DFT results

IrTaP3O12 [P1], 193Ir Mössbauer spectrum by r2SCAN => ⟨δ⟩ relative to Ir metal -1.53 mm/s
Ir2ZrHfSb2 [Pm], 193Ir Mössbauer spectrum by r2SCAN => ⟨δ⟩ relative to Ir metal 0.36 mm/s
Ir6Ni5Co [Immm], 193Ir Mössbauer spectrum by r2SCAN => ⟨δ⟩ relative to Ir metal 0.57 mm/s
AgIr3La2Sb4 [P-4m2], 193Ir Mössbauer spectrum by r2SCAN => ⟨δ⟩ relative to Ir metal -0.43 mm/s
La4Ir2Au [Pnma], 193Ir Mössbauer spectrum by r2SCAN => ⟨δ⟩ relative to Ir metal 3.61 mm/s
Ir3NiCa2Ge4 [P-4m2], 193Ir Mössbauer spectrum by r2SCAN => ⟨δ⟩ relative to Ir metal 0.68 mm/s
Ba2Ir3Al9 [C2/c], 193Ir Mössbauer spectrum by r2SCAN => ⟨δ⟩ relative to Ir metal 0.34 mm/s
Ir3Fe [C2/m], 193Ir Mössbauer spectrum by r2SCAN => ⟨δ⟩ relative to Ir metal 0.32 mm/s
Ir5Y2B4 [Fmmm], 193Ir Mössbauer spectrum by r2SCAN => ⟨δ⟩ relative to Ir metal 0.23 mm/s
Ir3Rh2S8 [C2/m], 193Ir Mössbauer spectrum by r2SCAN => ⟨δ⟩ relative to Ir metal -0.40 mm/s
Pt2Ir3La8 [P-1], 193Ir Mössbauer spectrum by r2SCAN => ⟨δ⟩ relative to Ir metal 3.19 mm/s
GaIr3Sc2 [P-3m1], 193Ir Mössbauer spectrum by r2SCAN => ⟨δ⟩ relative to Ir metal 0.04 mm/s
CaIr2As2 [P3221], 193Ir Mössbauer spectrum by r2SCAN => ⟨δ⟩ relative to Ir metal -0.61 mm/s
Ir3Co3W2 [Pm], 193Ir Mössbauer spectrum by r2SCAN => ⟨δ⟩ relative to Ir metal 1.12 mm/s
Ir3TaMg2 [Cmmm], 193Ir Mössbauer spectrum by r2SCAN => ⟨δ⟩ relative to Ir metal 0.30 mm/s
Ir3LuRa4O12 [R-3m], 193Ir Mössbauer spectrum by r2SCAN => ⟨δ⟩ relative to Ir metal -0.65 mm/s